formula & symmetry & method & density of states within about 0.2 eV of the Fermi level [states/eV per atom] \\
\hline
RuPtAl & Cmcm & LDA & 0.862 \\